DFT results

one helium atom introduced into the amorphous TiN structure, in one cell, at the most stable site, with nearby atoms N 2.33, N 2.43, Ti 2.43, N 2.47, Ti 2.87, Ti 2.88, Ti 2.89, Ti 3.05 Å away / r2SCAN (remark: a learned potential made the glass) / vibration frequency of the softest of the three helium modes in a static host 117 cm⁻¹ / intermediate of the three vibrational eigenfrequencies of the He atom in a static host 369 cm⁻¹ / ν_max of the three He modes (host fixed) 490 cm⁻¹
Al₂Pt in Fm3̄m, La diffusion by exchange with a vacancy, Al-site substitutional–vacancy pair, vacancy also on the Al site / PBEsol on r²SCAN geometries (remark: not checked against measurements; activation energies built on it missed their lab check) / 3D migration barrier 1.56 eV
an As vacancy near the interface of HfO2 on GaAs(110), 7.1 Å into the GaAs from interface 1, the upper (110) face of GaAs against HfO2, at a site bonded to 4 Ga / HSE06 (remark: one site in one model; one charge is only metastable; the defect moves or rebonds away from this site; this method missed its lab check) / (-1/-2) charge transition level above the VBM of GaAs 1.31 eV / depth of the (-1/-2) level below the GaAs conduction band minimum -0.06 eV / -1/-2 CTL referenced to the VBM of amorphous HfO₂ 4.71 eV / CTL (-1/-2) depth below the a-HfO₂ CBM 0.84 eV
Ga_As near the interface of Al₂O₃ on GaAs(001) with As termination, 9.4 Å into the GaAs from interface 2, the lower As-terminated (001) face of GaAs against Al2O3, at a site bonded to 4 Ga / HSE06 (remark: one site in one model; shallow levels aren't counted) / q(EF = E_VBM), GaAs 0.00 e / favored charge state under n-type-limit conditions, EF = EC of GaAs -2 e
amorphous SiO2 with 2.1 OSiMe3 and 2.1 OH per nm², O atom (in O2; bonded to O, and to C of the surface) of reacted O2 (turned into CH3O2 (with CH3 from the slab, on Si)), coverage 0.69 per nm² / r²SCAN ΔSCF on r²SCAN+rVV10 geometries (remark: its lab check passed, but had no case like this; one small patch, and a learned potential made the glass; the surface is metastable, as it has a lower form; other products may be lower) / initial-state part of BE(O 1s) − BE(substrate O 1s) 1.10 eV
amorphous-state ZrF₄, reaction Zr* + 4 F* + SiH4(g) → Zr vacancy + ZrHF3(g) + SiH3F(g) at a top Zr atom (originally bonded to 6 F), simulation cell with a 1.39 nm² cross-section parallel to the surface / r²SCAN+rVV10 (remark: this method missed its lab check on which materials etch; one site of one small amorphous model) / ΔE_rxn per atom removed (overall reaction) 4.07 eV
loss of one H atom from adsorbed CH₃N(CH₂)CHCH to the Co/Si-terminated CoSi₂(110) surface, leaving CH₃N(CH)CHCH* and H* / r²SCAN+rVV10//rev-vdW-DF2 (remark: the same calculation in rev-vdW-DF2 missed its lab check) / activation energy (Ea) relative to the adsorbed reactant state 0.54 eV
β-Si₃N₄(0001) with 6.0 × 10¹⁴ F/cm² and 6.0 × 10¹⁴ NH/cm², etch step (*N)2(*NH)SiF + FNO(g) → (*N)2SiF2 + *NH(NO) (FNO breaking the Si-N back bond (to *NH)), computational cell spanning 1.50 nm² in the surface plane / r²SCAN+rVV10 (remark: one edge is a state of the slab's back) / highest occupied level of the slab relative to the vacuum level before reaction -6.26 eV / position of the slab's lowest empty level prior to reaction, with the vacuum level set to zero -1.67 eV
excess Rh atom in non-crystalline HfAl₂O₅, +1 charge state, average over supercells / r²SCAN+rVV10 on r²SCAN geometries (remark: not checked against measurements; a learned potential made the glass; may be too low, as a lower state was found; a lower path may be missing) / migration barrier over 10 Å from the lowest-energy site 2.67 eV
AlN(0001) with 3/4 ML of F (1 ML = one per top-layer Al atom), surface Al atom (bonded to 3 N, and to Cl of the adsorbate; 1.8 Å below the adsorbate-free surface's top heavy atom) beside intact adsorbed SiMe3Cl, areal coverage of 1.00 per square nanometer / PBEsol ΔSCF on r²SCAN+rVV10 geometries (remark: its lab check passed, but had no case like this; the slab has an unscreened polarization field; the slab's own field lowers the top's lines by roughly 0.55 eV against the substrate's; at best metastable, as a reacted form is lower; a bond of the surface opens) / Al 2p3/2 relative binding energy (substrate line set to zero) 0.43 eV
indium zinc oxide (amorphous, 5 In per 1 Zn), O atom (bonded to 3 In and 1 Zn; 3.00 Å from the defect) at interstitial H (charge -1; as H on metal; nearest metals In at 1.8 Å, In at 1.9 Å, Zn at 2.2 Å, Zn at 3.5 Å and In at 3.5 Å) / LAK on r²SCAN geometries (remark: such values missed their lab check; a learned potential made the glass; usually not the lowest form at this charge; the sign means little, as η is near 1) / ¹⁷O C_Q 1.47 MHz
La₂O₃ (0001) (hexagonal, hydroxylated, 10.0 OH/nm²), reaction O-TiCl3* + H2O → O-TiCl2(OH)* + HCl (co-reactant's ligand exchange; following O-H* + TiCl4 → O-TiCl3* + HCl; the grafted Ti is bonded to one O and two OH of the surface), cell cross-section 1.20 nm² parallel to the surface / transition-state theory on ωB97M-V//r²SCAN+rVV10 (remark: r2SCAN+rVV10 missed its lab check on barriers; the barrier may be largely the molecule's release from another site; the products lie above the transition state) / log10 of the rate constant in s⁻¹ from the adsorbed state at 400 °C 7.8